Calculated properties

| Crystal | Functional | Remark | Thermochemical threshold energy at 0 K [eV] |
|---|---|---|---|
| the gas-phase dissociative electron attachment e⁻ + BMe(OiPr) → BMe + OiPr⁻ | CCSD(T)//ωB97X-D3(BJ) | not checked against measurements | 2.86 |